DFT results

* monoclinic Pm(SeO3)F (P2_1/m): DFT (r2SCAN) volume per atom 18.1 Å³/atom
* monoclinic C6H8CdN10O4 (C2/c): r2SCAN + spin-orbit coupling spin splitting of the valence band 0.00 meV, spin-splitting parameter α of the valence band 0.00 eV Å, spin splitting of the conduction band 0.00 meV, conduction-band spin-splitting constant α 0.00 eV Å